orthorhombic Mn6SiB2 [Immm, no. 71] | r2SCAN | net magnetization 0.0 μ_B/atom
tetragonal Ca3Al2Hf2SiO12 [I41/acd, no. 142] | PBEsol, at the ground state's structure | estimated depth of the Ce³⁺ 5d level below the conduction band edge 0.78 eV
orthorhombic CsSrMnCrN4 [Pbcm, no. 57] | r2SCAN (remark: the magnetic order is undecided) | net magnetization 0.0 μ_B/atom
monoclinic LiAgF4 [C2/c, no. 15] | HSE06 | calculated SOC-corrected band gap 3.32 eV
Ta14Te7Se19 [R3] | r2SCAN+rVV10 | net magnetization 0.0 μ_B/atom
cubic beryllium telluride [F-43m, no. 216] | DD-RSH-CAM with spin-orbit coupling | calculated E_g^dir − E_g (DD-RSH-CAM) 1.77 eV
monoclinic W2OsRh3 [P2/c, no. 13] | r2SCAN | ρ_calc 16.74 g cm⁻³ | decomposition energy ΔE_d (compound minus competing phases) 42 meV/atom | cohesive energy (E_coh) 6.91 eV atom⁻¹ | DOS at E_F 0.56 per eV per atom
α-PbO2-type SnO2 [Pbcn] | G₀W₀@r2SCAN | calculated difference between the direct and fundamental G0W0 band gaps without excitonic effects 0.00 eV
orthorhombic NbGaSi [Cmcm, no. 63], (010) slab | r2SCAN (remark: on (010), next to Nb and Si) | r2SCAN final-state (FS) energy of H2 split into neighbouring adsorbates 0.32 eV
triclinic CuGaCOCl4 [P-1, no. 2] | r2SCAN+rVV10 | ΔE_f -1.1 eV atom⁻¹
rhombohedral Zr2AsTe2 [R-3m, no. 166] | r2SCAN | compression modulus 32 GPa
YNiSi2 [Cmcm] | r2SCAN+rVV10 | net magnetization 0.0 μ_B/atom
trigonal silicon carbide [P-3m1, no. 164] | r2SCAN | compression modulus 221 GPa [experiment: SiC (phase not stated): bulk modulus 227 GPa]
rhombohedral Mg2ScTaO6 [R3, no. 146] | r2SCAN | net magnetization 0.0 μ_B/atom
Mn5FeCr6N12 [P4mm] | r2SCAN | net magnetization 0.0 μ_B/atom
monoclinic MgSnI4 [P21/m, no. 11] | r2SCAN | calculated smallest direct band-gap energy E_g,dir 2.75 eV
orthorhombic TaW3 [Cmcm, no. 63] | r2SCAN | mean atomic volume 16 A^3/atom
Sc2Sn3Br12 [P21/m], In on Sn's site | derived from HSE06, and from the study of a defect (r2SCAN+rVV10, against HSE06's band edges) | energy separation between the dopant's acceptor level and the closer band edge 1.67 eV
cubic Sr2Ir3O8 [P4132, no. 213] | r2SCAN+rVV10 (remark: the magnetic order is undecided) | largest local moment 0.15 Bohr magnetons | magnetization 0.06 T | magnitude of the spin polarisation of the Fermi-level density of states 61 % | E(lowest non-FM order) − E(FM) 1 meV per magnetic atom
Zr6O2N [P-31m] | r2SCAN | net magnetization 0.0 μ_B/atom
tetragonal Cu2GaBTe4 [I-42m, no. 121] | r2SCAN+rVV10 | ΔE_f -0.1 eV atom⁻¹
monoclinic bismuth dioxide [C2/c, no. 15] | the study of doping limits (r2SCAN, against HSE06's band edges) | n-type pinning energy below the CBM -0.24 eV
tetragonal LiBiOTe [P4/nmm, no. 129] | HSE06 | calculated smallest direct band-gap energy E_g,dir 1.38 eV | calculated SOC-corrected band gap 0.78 eV | ρ_calc 7.44 g cm⁻³ | decomposition energy ΔE_d (compound minus competing phases) 190 meV/atom
B3 aluminum phosphide, (110) slab | r2SCAN (remark: on (110), nearest to Al and P) | H2 dissociation barrier relative to the adsorbed molecule at the r2SCAN level 0.74 eV | kinetic barrier to dissociative adsorption of H2 gas with the r2SCAN meta-GGA 0.65 eV | r²SCAN transition state energy for dissociative chemisorption of H2 0.65 eV